{"compound": "dissociation of adsorbed HCOOH into adsorbed CHOH and O on Mo(110) with 1.7 preadsorbed ethylbenzene molecules per nm²", "system": "1.75 nm² cell, PhEt: ethylbenzene", "method": "RPBE//rev-vdW-DF2", "remark": "the search may have missed a lower arrangement of the layer; the clean surface's cell may differ in width", "ETS(covered) − ETS(clean), both relative to the gas phase [eV]": 0.30}
{"compound": "reaction Ru(tmm)(CO)3* → Ru(CO)3* + tmm* on Ru(0001) precovered with 3.8 NH per nm²", "system": "1.59 nm² cell, tmm: trimethylenemethane", "method": "RPBE//rev-vdW-DF2", "remark": "the barrier may be too high, as the path starts above the reactants' lowest state; DFT didn't follow the whole path; the clean surface's value is doubtful", "ETS(covered) − ETS(clean), both relative to the gas phase [eV]": 0.87}